First-principles data

crystal & symmetry & system & theory & remark & result \\
\hline
OsSi$_{2}$ & C2/m & (10$\bar{1}$)-oriented surface & r²SCAN & - & vacuum work function 4.8 eV \\
Sr$_{3}$RuO$_{6}$ & P2$_{1}$/c & - & r²SCAN & the magnetic order is undecided & highest magnetic moment on any atom 1.09 Bohr magnetons; saturation magnetic polarisation J$_{s}$ 0.16 T; absolute DOS spin polarization at E$_{F}$ 100 %; energy of the lowest non-ferromagnetic order relative to the ferromagnetic state 0.0 meV per magnetic atom \\
ScNb$_{4}$Ge$_{3}$ & I4/mcm & (112)-oriented surface & r²SCAN & - & specific surface energy 1.8 J/m² \\
HfTiIr$_{6}$ & Fm$\bar{3}$m & (111)-oriented surface, sites: 2 & the study of adsorption in the RPA (on RPBE's orbitals and structures) & - & ΔE$_{RPA}$(top − best non-top site) for CO -0.05 eV \\
Bi2S3 & R-3m & neutral Bi vacancy, Bi-rich & r2SCANh & - & E$_{form}$ 2.9 eV \\
WFeSi & Pnma & - & r²SCAN & - & average volume per atom 13 Å^3/atom \\
Cu$_{3}$Ga & P6$_{3}$/mmc & - & RPA on RPBE's orbitals, for r2SCAN+rVV10's lowest face & - & E$_{surf}$ (RPA) 1.44 J/m² \\
Ta$_{2}$WZn$_{2}$ & I4/mmm & - & r²SCAN & - & heat of formation 0.1 eV/atom \\
MgGaAsSe & Pmn2$_{1}$ & - & GGA-PBEsol & - & bulk modulus B 56 GPa \\
K2FeGeSi2O9 & P-1 & - & r2SCAN+U & - & highest magnetic moment on any atom 3.53 Bohr magnetons; saturation magnetic polarisation J$_{s}$ 0.00 T; energy of the lowest non-ferromagnetic order relative to the ferromagnetic state -6 meV per magnetic atom \\
Sr$_{3}$Zn$_{2}$Sc$_{2}$As$_{2}$O$_{5}$ & I4/mmm & - & the study of doping limits (r2SCAN, against HSE06's band edges) & - & p-type Fermi-level pinning energy above the valence-band maximum -0.40 eV; E$_{CBM}$ − E$_{pin}$ for n-type doping 0.42 eV \\
NbInAl$_{2}$ & I4/mmm & (111)-oriented surface & GGA-PBEsol & - & specific surface energy 1.6 J/m² \\
HfZr$_{2}$Ge & P4$_{2}$/n & - & GGA-PBEsol & - & shear modulus μ 60 GPa; elastic modulus (E) 154 GPa \\
MgReCN & P6$_{3}$mc & - & r²SCAN & - & r2SCAN high-frequency relative permittivity 12.20 \\
La$_{16}$CuNi$_{7}$O$_{32}$ & P$\bar{1}$ & - & r2SCAN+U & - & average volume per atom 14 Å^3/atom \\
NaSrCaInO$_{4}$ & P2/c & - & r²SCAN & - & calculated smallest valence-to-conduction band separation at the same k-point 3.43 eV \\
Zr$_{4}$Te$_{8}$F & P3m1 & - & r²SCAN & - & net spin moment 0.0 μ_B/atom \\
Al$_{2}$O$_{2}$(TeO$_{3}$) & P$\bar{1}$ & - & r²SCAN & - & heat of formation -2.4 eV/atom \\
NaCo2O4 & R-3m & (0001) surface & r²SCAN & - & vacuum work function 2.0 eV \\
Rb$_{2}$BaHfO$_{4}$ & P2/c & (10$\bar{1}$)-oriented surface & r2SCAN+rVV10 & - & ionization potential (semilocal DFT) 3.62 eV; semi-local DFT electron affinity (EA) 0.06 eV \\
CdSc2Se4 & Fd-3m & (111) surface & r²SCAN & - & specific surface energy 0.7 J/m² \\
FeCo$_{2}$Al$_{4}$ & I4/mmm & (112)-oriented surface & r²SCAN & - & specific surface energy 2.2 J/m² \\
MgCdZn$_{2}$Be$_{4}$Te$_{8}$ & P1 & - & HSE & - & hole Fermi surface complexity factor (HSE06) 0.9; HSE06 hole effective mass along the lightest direction 0.37 m₀; maximum effective mass of holes over all directions with the HSE06 hybrid functional 0.99 m₀; minimum same-k energy spacing between the topmost valence band and the next near the valence band maximum in HSE06 0.07 eV; assured HSE06 complexity factor for holes 0.9; assured valence-band density of states effective mass at the HSE06 level 0.46 m₀ \\
Rb$_{3}$NbO$_{4}$ & Pnma & - & r²SCAN & - & hole self-trapping energy 0.63 eV; self-trapped hole (STH) level above E$_{v}$ 1.52 eV \\